DFT results

r2SCAN with spin–orbit coupling run on CuCoSb2 (P-3m1, trigonal) finished: local orbital moment on Co for spin quantisation along the a axis = 0.027 μ_B
r2SCAN with spin–orbit coupling run on CoMg2LaSr (P4/mmm, tetragonal) finished: μ_orb of Co (spins ∥ c) = 0.059 μ_B
r2SCAN with spin–orbit coupling run on Cu2PtMn (I-4m2, tetragonal) finished: μ_orb of Mn (spins ∥ c) = 0.024 μ_B, local orbital moment on Mn for spin quantisation along the a axis = 0.029 μ_B
r2SCAN with spin–orbit coupling run on In2Pd9Mn (P4/mmm, tetragonal) finished: μ_orb of Mn (spins ∥ c) = 0.016 μ_B, local orbital moment on Mn for spin quantisation along the a axis = 0.015 μ_B